Calculated properties

Crystal & System & Theory & Remark & Intensity-weighted band centre (harmonic) [cm-1] \\
\hline
OH-terminated α-cristobalite SiO2(101) with 4.9 single Si-OH groups per nm² & band of the O-H stretch of hydrogen-bonded OH bonded to Si (2 modes per cell) at the reacting site before the step Hf-O-H* + TiCl4 → Hf-O-TiCl3* + HCl (earlier: HfCl4 binds at O-H and loses Cl as HCl, then H2O replaces the grafted group's Cl with OH, releasing HCl (three times)), cell area 1.6 nm² & rev-vdW-DF2 & such values missed their lab check in r2SCAN+rVV10 & 3206 \\